First-principles data

compound & symmetry & case & method & remark & result \\
\hline
MoRu2 intermetallic & P63/mmc, hexagonal & (0001) facet, d_slab = 19.6 Å & HSEsol & - & density of states within about 0.2 eV of the Fermi level 0.807 states/eV per atom \\
HfTiBr6 & P-31m & - & r²SCAN+D3(BJ) & doubtful: the run may have ended in a false, metastable or unconverged electronic or spin state & density of states within about 0.4 eV of the Fermi level 0.414 states/eV per atom; spin polarisation near the Fermi level 68.28 %; largest spin moment on one atom 0.831 μB \\
yttrium copper arsenide Y2CuAs2 & P63/mmc, hexagonal & - & LDA (VWN) & doubtful & density of states within about 0.2 eV of the Fermi level 0.356 states/eV per atom \\
Co2PtNi8 & C2/m & (100) surface, 6.1 Å film & HSE & - & calculated band gap 0.00 eV \\
indium gallium nitride InGa6N7 & R3, rhombohedral & neutral nitrogen interstitial, 28-site supercell & GGA-PBEsol & - & net spin moment of the cell 1 μB; largest spin moment on one atom 0.197 μB \\
Ca3La2 intermetallic & R-3m, rhombohedral & neutral calcium interstitial, 35-site supercell & r²SCAN & doubtful: the result may have an error that comes from the set-up or the analysis & largest shift of a host atom 2.938 Å \\
barium nitride BaN6 & P21/m, monoclinic & (010) facet, d_slab = 4.3 Å & r²SCAN & - & calculated band gap 3.89 eV \\
yttrium scandium nitride YScN2 & Pmm2, orthorhombic & neutral scandium on the yttrium site (site 3 of 4), 32-site supercell & N12-SX & - & calculated widest gap near the Fermi level 1.033 eV; calculated gap between filled and empty levels 1.033 eV \\
tungsten phosphide WP2 & C2/m, monoclinic & niobium-on-tungsten substitution, on 1 of 12 sublattice sites & HSE & - & density of states within about 0.4 eV of the Fermi level 0.237 states/eV per atom \\
CrPS4 & C2/m, monoclinic & 2D slab, N = 2 layers & rev-vdW-DF2 & - & net moment 0.50 μB/atom \\
wurtzite CdS & P63mc, hexagonal & calcium-on-cadmium substitution, on 1 of 18 sublattice sites & r²SCAN+D3(BJ) & - & substitution energy -2.63 eV \\
Ca3Ag2Zn intermetallic & Cmmm, orthorhombic & - & PET-OMat-S (machine-learned potential) & - & lowest optical phonon at the zone centre (negative if imaginary) 38.93 cm⁻¹ \\